Task: estimate the DFT-r2SCAN result for MgHg2Se3 [Imm2].
Answer: BTE-calculated LTC along the a axis at 300 K using r2SCAN 0.98 W/m-K, component of the lattice thermal conductivity tensor along b at 300 K (DFT-r2SCAN, BTE) 0.47 W/m-K, c-axis κ_lat at 300 K from first-principles Boltzmann transport (r²SCAN) 0.68 W/m-K, phonon mean free path at which the normalized cumulative κL reaches 0.5 (BTE with r2SCAN, T = 300 K) 10.4 nm, isotropic average of the lattice thermal conductivity tensor at 300 K without isotopic disorder (phonon Boltzmann equation, r2SCAN meta-GGA) 0.71 W/m-K and relative weight of four-phonon processes in the scattering of heat-conducting phonons at 300 K (r2SCAN Boltzmann transport) 36.5 %

Q: What does DFT-r2SCAN give for β-Ti3Au?
A: The site magnetic moment (max.) is 0.28 Bohr magnetons, the μ_0M_s is 0.00 T, the abs(P(EF)) is 0.00 % and the lowest energy among non-FM spin configurations, referenced to FM is -4 meV per magnetic atom.